Computed values

crystal  space group  method  remark  theoretical onset above band gap [eV]  onset of direct absorption at 10 per μm [eV]  direct absorption at 589 nm [per μm]  efficiency of an ideal solar cell 0.5 μm thick by direct absorption [%]
Na<sub>2</sub>SrZnAs<sub>2</sub>  Pmc2<sub>1</sub>, No. 26  r2SCAN shifted to the HSE06 gap  -  0.19  2.24  8.5  18.8
Sr3CoRhO6  C2/c  r2SCAN+U shifted to the HSE06 gap  -  0.13  1.93  15  22.0
LuCuSeS  P3m1, No. 156  r2SCAN shifted to the HSE06 gap  -  0.53  3.13  0.00  5.6
C<sub>16</sub>H<sub>10</sub>BrNO<sub>4</sub>  P-1, No. 2  r2SCAN+rVV10 shifted to the HSE06 gap  -  0.01  2.74  0.00  6.9
Rb<sub>3</sub>Ag<sub>3</sub>P<sub>2</sub>  R-3m, No. 166  r2SCAN+rVV10 shifted to the HSE06 gap  -  0.02  2.48  2.9  22.0
TlSrSbI<sub>6</sub>  P312, No. 149  r2SCAN+rVV10 shifted to the HSE06 gap  -  0.37  2.97  0.00  6.2
Rb<sub>3</sub>BP<sub>2</sub>  C2/c, No. 15  r2SCAN+rVV10 shifted to the HSE06 gap  -  0.31  2.90  0.00  7.1
beta-Tl<sub>4</sub>CrI<sub>6</sub>  -  r2SCAN+U+rVV10 shifted to the HSE06 gap  -  0.81  4.37  0.00  3.1
Cu<sub>3</sub>VTe<sub>3</sub>Se  R3m, No. 160  r2SCAN shifted to the HSE06 gap  -  0.62  1.85  39  17.3
Sr<sub>4</sub>As<sub>3</sub>  Pbam, No. 55  r2SCAN+rVV10 shifted to the HSE06 gap  -  0.71  2.51  1.7  17.6
Rb<sub>3</sub>Ho<sub>2</sub>SbTe<sub>6</sub>  C2/m, No. 12  r2SCAN+rVV10 shifted to the HSE06 gap  4f levels left out  0.14  2.60  0.00  10.0
ZnWF<sub>6</sub>  R-3, No. 148  r2SCAN+U shifted to the HSE06 gap  -  2.75  6.11  0.00  2.2